* Cu2Cr3SbS8 (R-3m): GAM near-Fermi-level density of states (DOS, window half-width ≈ 0.4 eV) 0.293 states/eV per atom, DOS spin polarization near EF 42.91 %, maximum local spin moment 3.152 μB
* Nb5Se4 (I4/m, #87), Ta_Nb (12-fold site), sublattice concentration 1/15: rev-vdW-DF2 (remark: doubtful: the average over energy may be far from the value at the Fermi level itself, and can even change the other way) near-Fermi-level density of states (DOS, window half-width ≈ 0.4 eV) 0.574 states/eV per atom
* Nb3S4 (P6_3/m, #176), Mo_Nb, sublattice concentration 1/12: GFN1-xTB (tight binding) near-Fermi-level density of states (DOS, window half-width ≈ 0.4 eV) 0.841 states/eV per atom
* Ta2Al (I4_1/amd, #141), neutral N_i, 24-atom supercell: DFT-r2SCAN near-Fermi-level density of states (DOS, window half-width ≈ 0.4 eV) 0.470 states/eV per atom
* Ag5Al3 (I4mm, #107), Li_Ag (site 2 of 4), with 5% lithium: HISS near-Fermi-level density of states (DOS, window half-width ≈ 0.4 eV) 0.174 states/eV per atom
* V3PtN (Pm-3m): DFT-HSE06 near-Fermi-level density of states (DOS, window half-width ≈ 0.4 eV) 0.648 states/eV per atom
* TiNi2Al5 (I4/mmm, #139): DFT-r2SCAN near-Fermi-level density of states (DOS, window half-width ≈ 0.4 eV) 0.306 states/eV per atom
* Cs2IrF6 (Fm-3m, #225), neutral Va_Cs, 36-atom supercell: r2SCAN+D3(BJ) near-Fermi-level density of states (DOS, window half-width ≈ 0.4 eV) 0.404 states/eV per atom, DOS spin polarization near EF -71.27 %, total magnetic moment per cell 5 μB, maximum local spin moment 0.717 μB
* Pt4GaSi (P4/mmm, #123), Ge_Ga, sublattice concentration 1/4: DFT-r2SCAN (remark: doubtful) near-Fermi-level density of states (DOS, window half-width ≈ 0.4 eV) 0.241 states/eV per atom
* TiV2Ir (P4_2/mmc, #131), neutral Va_Ti, 32-atom supercell: r2SCAN+SOC near-Fermi-level density of states (DOS, window half-width ≈ 0.4 eV) 0.824 states/eV per atom
* Sc2Ni12P7 (P-6), Hf substituting for Sc (15-fold site), 1 in 4: DFT-HSE06 near-Fermi-level density of states (DOS, window half-width ≈ 0.4 eV) 0.316 states/eV per atom
* In3S4 (P-1, #2): rev-vdW-DF2 near-Fermi-level density of states (DOS, window half-width ≈ 0.4 eV) 0.204 states/eV per atom
* Ti3Ni4 (R-3, #148), Bi_Ti, sublattice concentration 1/12: BEEF-vdW (remark: doubtful: the cells may differ in a second way, such as a distortion that only some of them made, so their differences needn't come from the stated change) near-Fermi-level density of states (DOS, window half-width ≈ 0.4 eV) 0.796 states/eV per atom
* CoNiAl2 (P4/mmm, #123): DFT-HSE06 near-Fermi-level density of states (DOS, window half-width ≈ 0.4 eV) 0.276 states/eV per atom, DOS spin polarization near EF -8.58 %, maximum local spin moment 1.203 μB
* CsPdF6 (R-3m), Cu substituting for Pd, 1 in 8: DFT-PBEsol near-Fermi-level density of states (DOS, window half-width ≈ 0.4 eV) 0.732 states/eV per atom, DOS spin polarization near EF -28.73 %, total magnetic moment per cell 6.996 μB, maximum local spin moment 0.403 μB
* CaAu2In (Fm-3m, #225), Ga_Au, sublattice concentration 1/16: DFT-HSE06 near-Fermi-level density of states (DOS, window half-width ≈ 0.4 eV) 0.328 states/eV per atom